Task: estimate the one-shot HSE06 on r2SCAN+rVV10 orbitals and geometries result for an unsupported (111) nanosheet comprising 6 cationic layers of m-HfO2 (P21/c) (clean, 1 Ti-for-Hf substitution per surface cell of 49 Å², dopants in the middle layers) (remark: not checked against measurements).
Answer: solution energy (taking up rutile TiO2 and giving off monoclinic HfO2) 0.356 eV per Ti

Q: What does PBEsol on r2SCAN+rVV10 geometries give for a free-standing (-111) film of 6 cation layers cut from monoclinic (P21/c) ZrO2 (with 2 H2O taken up on each face, doped with 1 Ti for Zr per 44 Å² cell, dopants in the second cation layer) (remark: not checked against measurements)?
A: The solution energy (taking up rutile TiO2 and giving off monoclinic ZrO2) is 0.336 eV per Ti.